| Compound | Case | Functional | Remark | Result |
|---|---|---|---|---|
| Zn at the (11-21)[1-100] symmetric tilt grain boundary of hcp Ru | X_Ru substitutional at the GB, distance to GB plane 1.9 Å, one X atom per 0.84 nm² | r²SCAN | this method missed its lab check | E<sub>seg</sub> vs. substitutional solute in bulk Ru (E<sub>seg</sub> < 0: segregation favored) -0.37 eV |
| InGaZnO<sub>4</sub> (amorphous, low density, 4.75 g/cm³) | O atom (bonded to 2 In and 2 Zn; 2.56 Å from the defect) at an O vacancy holding two H (charge 0; as two H on metals; the missing O was bonded to 2 In and 1 Ga; nearest metals Ga at 1.7 Å, In at 2.0 Å, In at 2.4 Å, Ga at 3.3 Å and Zn at 3.8 Å) | HSE06 on r2SCAN geometries | such values missed their lab check; a learned potential made the glass | ¹⁷O quadrupole coupling C_Q (eQV_zz/h) 4.00 MHz |